crystal & symmetry & system & functional & remark & result \\
\hline
reactant complex of the gas-phase protolysis WH2Cp2 + CH3CH(CH3)OH → WH(CH3CH(CH3)O)Cp2 + H2 & - & total electron spin 0 & ωB97X-D3(BJ) & - & ΔS with respect to the free reactants at 298 K and 1 bar -167.2 J/(mol K); overall charge on the first reactant's atoms by Hirshfeld (stockholder) partitioning 0.06 e \\
Ga7AlAs8 & F-43m & P on Al's site, an ordered alloy & DD-RSH-CAM & - & closest phosphorus–arsenic distance, charge state 0 2.42 Å; displacement of P from the lattice site in charge state 0 0.18 Å; closest phosphorus–arsenic distance, charge state -1 2.40 Å; displacement of P from the lattice site in charge state -1 1.10 Å \\
Sc in place of one Ni atom 1.4 Å below the Al-terminated NiAl(100) surface & - & - & BEEF-vdW on rescaled rev-vdW-DF2 geometries & the same calculation in rev-vdW-DF2 missed its lab check on pure metals; the clean slab may be magnetic; metastable, as a structure with a displaced host atom lies lower & E_f(Sc_Ni) vs. solid Sc and FM bulk Ni 1.27 eV \\
bare W(110) & - & O atom (in OH; bonded to H, and to 2 W of the surface; donating an H bond to O) of reacted BuPO3H2 (split into C4H10O2P (on W) and OH (on W)), coverage 0.67 per nm² & PBEsol ΔSCF on r²SCAN+rVV10 geometries & not checked against measurements; other products may be lower & core-level O 1s binding-energy shift (relative to O bonded to H and P in gaseous BuPO3H2, after adding the adsorbate-free surface's work function) -3.01 eV \\
titanium nitride & Fm-3m & periodically ordered alloy containing 1 O_N per 8 N lattice sites, neutral Ti8N7O cell of symmetry Fm-3m, in tension along [100], other stresses relaxed & PBEsol & - & true stress at 15% tensile strain 30.4 GPa; true stress at 17.5% tensile strain 29.4 GPa \\
3C-SiC & F-43m & N on C's site next to interstitial H, 3C polytype, charge 0, C2v symmetry, local vibrational mode: the 3rd highest of 4 & HSE06 at r²SCAN's lattice & - & wave number within the harmonic approximation 1383 1/cm \\
Nb(cyclo[CCHCHCHCH]) adsorbed on Si-terminated NbSi2(10-12) precovered with 15.6 Si per nm² & - & supercell area of 1.53 nm² & RPBE//rev-vdW-DF2 & the same calculation in rev-vdW-DF2 missed its lab check on clean surfaces; the surface itself rearranges; the layer rearranges into a lower form than its reference; the layer has a lower arrangement that the search missed; the layer is metastable & formation energy (reference species: Nb(s), CH4(g), H2(g)) 5.05 eV \\
the gas-phase protolysis Ti(OH)2F2 + H2O → Ti(OH)3F + HF & - & - & CCSD(T)//ωB97X-D3(BJ) & the same calculation in ωB97M-V missed its lab check on activation energies; the saddle lies below the separated products; its basis overbinds saddles with such heavy atoms, so the barrier is probably too low & enthalpy of the singlet transition state relative to the separated reactants at 298 K 25.9 kJ/mol \\
monoclinic hafnium oxide & P21/c & oxygen-site fluorine complexed with hafnium-site indium, charge +1, spin 1/2, on the O site with 3 Hf at a mean 2.08 Å, about C1 symmetry, nucleus: O with 3 Hf at 2.04 to 2.19 Å, 2.77 Å from the atom with the most spin & r²SCAN on HSE06 geometries & - & net unpaired spin inside the atomic Voronoi polyhedron 0.065 electrons \\
bixbyite indium oxide & - & indium-site tin complexed with indium-site zinc, charge +1, spin 1/2, on the In site with 6 O at a mean 2.19 Å and the In site with 6 O at a mean 2.19 Å, about C1 symmetry, nucleus: O with 4 In at 2.15 to 2.29 Å, 2.66 Å from the atom with the most spin & HSE06 & a lower, rearranged state exists & ¹⁷O A_iso -12.4 MHz; ¹⁷O dipolar hyperfine coupling T (A∥ = a_iso + 2T) -15.4 MHz; nuclear quadrupole coupling constant of ¹⁷O -1.26 MHz; asymmetry parameter η 0.42; net unpaired spin inside the atomic Voronoi polyhedron 0.086 electrons; local s-channel spin population (PAW-sphere projection) 0.002 electrons \\
amorphous indium gallium zinc oxide with an atomic ratio of In:Ga:Zn = 4:2:3 & - & Zn atom (bonded to 4 O; to 5 O without the defect; 2.50 Å from the defect) at an O vacancy holding one H (charge -1; as H on metal; the missing O was bonded to 1 In, 1 Ga and 1 Zn; nearest metals Ga at 1.8 Å, Zn at 2.5 Å, In at 2.6 Å, Zn at 3.0 Å and In at 3.5 Å) & LAK on r²SCAN geometries & such values missed their lab check; a learned potential made the glass; it may ionize in a larger cell; metals trap two of the electrons, and in HSE06 such forms are almost never as stable as charge +1 & ⁶⁷Zn C_Q 48.9 MHz \\
bare Mo(110) surface & - & surface Mo atom (bonded to H and 10 Mo; level with the adsorbate-free surface's top heavy atom; one of 2 alike) beside reacted AlH3(NMe3) (split into C3H11AlN (on Mo) and H (on Mo)), 0.89 nm⁻² coverage & r²SCAN on r²SCAN+rVV10 geometries & other products may be lower & Q_Bader of Mo (ground state) 0.05 e; Mo Bader charge (core-hole state, incl. hole charge) -0.38 e \\
short-circuited Mo(110)/HfO2(001)/Mo(110) capacitor with a polar Pca2_1 film & - & 8 cation planes thick, bcc Mo strained to fit the film, abrupt single-domain model, polarization counted from cubic fluorite, with 1/2 O added for each outermost cation at its top interface, polarized away from the top interface & r²SCAN+rVV10 & not checked against measurements & normal component of the electric field within the film (negative if directed against the polarisation) 3.6 MV/cm \\
a shorted capacitor of polar (Pca21) Hf0.5Zr0.5O2 (001) between Mo(110) electrodes & - & 8 cation planes thick, ordered alloy, bcc Mo strained to fit the film, abrupt single-domain model, polarization counted from cubic fluorite, with Ti in place of all the outermost cations at its top interface, polarized away from the top interface & r²SCAN+rVV10 & not checked against measurements & normal component of the electric field within the film (negative if directed against the polarisation) 2.4 MV/cm \\
H-saturated (2×1) dimer surface of Si(100), one H per dimer atom, after 6.8 nm⁻² of H→F exchange & - & one impact of a neutral 25 eV Ar atom, polar angle 0°, aim 0.1 Å from highest Si, trajectory clearing F at 1.5 Å above the top by 0.59 Å and Si at the top by 0.10 Å, T_slab = 0 K, depth origin at the host's highest atom, positive downward & r²SCAN molecular dynamics & one trajectory, not a mean & instantaneous separation r between the projectile and its nearest neighbour at 1.2 fs 3.23 Å; instantaneous separation r between the projectile and its nearest neighbour at 7.1 fs 2.60 Å; instantaneous separation r between the projectile and its nearest neighbour at 13.1 fs 1.99 Å; instantaneous separation r between the projectile and its nearest neighbour at 19.7 fs 1.59 Å; instantaneous separation r between the projectile and its nearest neighbour at 21.3 fs 1.59 Å; instantaneous separation r between the projectile and its nearest neighbour at 30.3 fs 2.28 Å \\
C-type yttrium oxide & - & yttrium-site silicon, Y site in a shell of 6 O, mean radius 2.28 Å, charge states 0 and -1 with net moments of 1 μB and 0 μB respectively, the 0 state being metastable & HSE06 & it has rearranged away from the named sites; one charge is never the lowest (negative U); the host also self-traps holes; such values missed their lab check & free-to-bound emission linewidth at 0 K (hole capture in charge state -1) 0.61 eV \\